Calculated properties

MACE-MPA-0 (machine-learned potential) run on VMnFeIn (F-43m) finished: polycrystalline longitudinal elastic wave velocity vl = 4.958 km/s, transverse elastic wave velocity in the polycrystal = 2.643 km/s, ΘD (elastic) = 361.9 K
PET-OMat-S (machine-learned potential) run on Zr3As4 (I-43d) finished: polycrystalline longitudinal elastic wave velocity vl = 5.005 km/s, transverse elastic wave velocity in the polycrystal = 2.598 km/s, ΘD (elastic) = 320.9 K